DFT results

Q: What does rev-vdW-DF2 give for RbLi3I4 (Pm-3m) (remark: doubtful: the cell and its end members may not have kept one structure)?
A: The energy of mixing from RbI and LiI in the Fm-3m structure is 152.1 meV/atom.

Q: What does PBEsol give for LiRb3I4 (Pm-3m) (remark: doubtful: the cell and its end members may not have kept one structure)?
A: The energy of mixing from RbI and LiI in the Fm-3m structure is 95.54 meV/atom.